Simulation summary

PET-OMat-S (machine-learned potential) gives tetragonal Fe2Al in I4/mmm a G_VRH of 72.89 GPa, a Hill-averaged Young's modulus of 181.4 GPa, a stiffness matrix element C11 of 153.1 GPa, a stiffness matrix element C12 of 75.45 GPa, a stiffness matrix element C13 of 108.5 GPa and a stiffness matrix element C33 of 210.0 GPa.
SOGGA11-X predicts that the neutral point defect V_Ti (site 1 of 2) in trigonal Ti2SnPtS8 in P3m1 (supercell of 36 atoms) (remark: doubtful: the moment doesn't fit the electron count, so bands are partly filled on this k-mesh) has a calculated widest gap in the density of states around EF of 0.403 eV, a calculated energy gap between occupied and unoccupied states of 0.000 eV, a net spin magnetisation per cell of 0.500 μ_B and a largest local magnetic moment (spin contribution) of 0.082 μ_B.
optB88-vdW gives Cs2GeCl5Br in I4mm a calculated widest gap in the density of states around EF of 3.070 eV and a calculated energy gap between occupied and unoccupied states of 1.667 eV.
DFT-PBEsol gives the (001) surface of AuSn in Pnma (5.6 Å film) a D(E) averaged from about 0.4 eV below to about 0.4 eV above EF of 0.478 states/eV per atom.
DFT-HSE06 gives the neutral point defect V_Pb (site 3 of 3) in orthorhombic Pb6SnS7 in Immm (supercell of 28 atoms) a calculated widest gap in the density of states around EF of 0.776 eV and a calculated energy gap between occupied and unoccupied states of 0.776 eV.
r²SCAN+D3(BJ) predicts that orthorhombic La2TiZnBiAsO2 in I212121 has a D(E) averaged from about 0.4 eV below to about 0.4 eV above EF of 0.539 states/eV per atom.
SOGGA11 predicts that the point defect N_P (site 1 of 4) in orthorhombic Ga5AlP6 in Pmm2 (1/12 substitution) has a substitution energy of 0.47 eV.
DFT-HSE06 predicts that a neutral N vacancy (next to 3 In and 1 Sc) in ScIn4AlN6 in C2 (36-atom cell) has an average outward relaxation of the first-neighbor shell around the defect of -0.075 Å and a maximum change in position of a host atom of 0.178 Å.
DFT-r2SCAN predicts that a (11-20)-oriented rhombohedral Tl3AsSe3 surface in R3m (t_film = 4.9 Å) has an avg. NN distance rNN of 2.659 Å, a slab thickness between the outermost nuclei of 5.266 Å and a shortest interatomic distance of 2.389 Å.
DFT-PBEsol predicts that Sc2Zn in Pnma has a formation enthalpy of -0.28 eV per atom.
DFT-r2SCAN gives the point defect C_N in tetragonal MgTaN2 in I41/amd (1/16 substitution) a length of lattice vector a of 4.303 Å, a c of 8.857 Å, an average bond length at the dopant site (6 nearest neighbors) of 2.149 Å and a relative variation of the volume per atom of 0.854 %.
DFT-r2SCAN gives the neutral point defect V_Ga in tetragonal GaN in P42/mnm (Ga-rich environment, 32 atoms per supercell) a defect formation enthalpy ΔHf of 7.34 eV.
In experiments on undoped SiC (24R, R3m), the band gap is 2.73 eV (8 K, exciton energy gap). AM05 gives the point defect Be_Si (site 4 of 8) in 24R-SiC in R3m (3.12% Be doping) (remark: doubtful) a calculated widest gap in the density of states around EF of 0.982 eV.
r²SCAN+SOC gives a (10-10)-oriented trigonal Au5CuSn6 surface in P-31m (t_film = 12.9 Å) a workfunction of 4.50 eV.
DFT-PBEsol gives the (010) surface of SrAuSbTe3 in P21/m (11.0 Å film) an ionization potential (IP) of 4.54 eV.
TPSSh predicts that As substituting for P (next to 2 Al and 2 B) in GaAl3B2P6 in C2 (1 in 18) has a calculated widest gap in the density of states around EF of 1.475 eV and a calculated energy gap between occupied and unoccupied states of 1.475 eV.
MACE-MPA-0 (machine-learned potential) predicts that tetragonal Mn2CoZn in P4mm has a bulk modulus of 105 GPa.
DFT-PBEsol predicts that the neutral point defect Ga_In (site 1 of 4) in triclinic In2Ga2P3As in P1 (32-atom supercell, referenced to the pure elements) has a defect formation enthalpy ΔHf of -0.36 eV.
SG4 predicts that the neutral point defect V_Te in tetragonal MgTe in P42/mnm (Mg-rich environment, 32 atoms per supercell) has a defect formation enthalpy ΔHf of 1.80 eV.
TM gives orthorhombic Sr2WO4 in Fmmm an average volume per atom of 14.2 Å^3/atom.
DFT (LDA) gives the point defect Se_Pb (site 1 of 2) in orthorhombic Pb3O4 in Pbam (1/12 substitution) (remark: doubtful: it includes the strain energy of another functional's geometry) a substitution energy of 1.35 eV.
DFT-PBEsol gives a (1 0 0)-oriented orthorhombic ZnInNO surface in Pca21 (t_film = 5.9 Å) a calculated minimum direct band gap of 0.629 eV.
PBEsol+DMFT gives trigonal VInSbF6 in P3 a maximum dynamically screened moment of a d shell in the paramagnetic state of 2.971 μ_B and a maximum instantaneous local moment of a d shell of 3.005 μ_B.
DFT-r2SCAN gives the point defect Cl_O (5-fold site) in hexagonal NaLiCO3 in P-62m (1/18 substitution) a net spin magnetisation per cell of 1 μ_B and a largest local magnetic moment (spin contribution) of 0.198 μ_B.